Computed values

crystal; symmetry; functional; calculated direct QP gap (G₀W₀+SOC) [eV]; calculated Eg,dir − Eg (G0W0+SOC) [eV]
LaCdAsI2; R3m; G₀W₀@r2SCAN (with r2SCAN's spin-orbit coupling added); 2.42; 0.63
K2GeTe3; P-1; G₀W₀@r2SCAN (with r2SCAN's spin-orbit coupling added); 2.10; 0.27
CsAlH4; I41/amd; G₀W₀@r2SCAN (with r2SCAN's spin-orbit coupling added); 7.27; 0.15
ordered ZnSnSb0.5P1.5; Pmm2; G₀W₀@r2SCAN (with r2SCAN's spin-orbit coupling added); 0.54; 0.13